Computed values

crystal  case  theory  result
polar orthorhombic (Pca21) ZrO2 with Nd on 6.25% of the cation sites and compensating vacancies on 1.56% of the O sites  (001) film at +2% biaxial strain, one quasi-random Zr30Nd2O63 cell  r2SCAN+rVV10  mean Bader charge of Nd 2.21 e; mean Bader charge of Zr 2.69 e; mean Bader charge of O -1.35 e
P21/c HfO₂ with 6.25% of the cations replaced by Nd, charge-balanced by O vacancies at 1.56% site concentration  epitaxially strained to the (111) plane of the polar phase at +2% biaxial strain, in its own lowest-energy orientation, single Hf₃₀Nd₂O₆₃ SQS  r2SCAN+rVV10  mean Bader charge of Nd 2.19 e; mean Bader charge of Hf 2.71 e; mean Bader charge of O -1.36 e
antipolar orthorhombic (Pbca) ZrO2 with Nd on 6.25% of the cation sites and compensating vacancies on 1.56% of the O sites  stress-free, one quasi-random Zr30Nd2O63 cell  r2SCAN+rVV10  mean Bader charge of Nd 2.20 e; mean Bader charge of Zr 2.69 e; mean Bader charge of O -1.35 e
tetragonal P42/nmc ZrO₂ with Nd substituting 12.5% of the cation sites and charge-compensating vacancies on 3.12% of the O sites  σ = 0, single SQS configuration, Zr₂₈Nd₄O₆₂  r2SCAN+rVV10  mean Bader charge of Nd 2.22 e; mean Bader charge of Zr 2.69 e; mean Bader charge of O -1.36 e
P21/c HfO₂ with 12.5% of the cations replaced by Nd, charge-balanced by O vacancies at 3.12% site concentration  σ = 0, single SQS configuration, Hf₂₈Nd₄O₆₂  r2SCAN+rVV10  mean Bader charge of Nd 2.20 e; mean Bader charge of Hf 2.71 e; mean Bader charge of O -1.37 e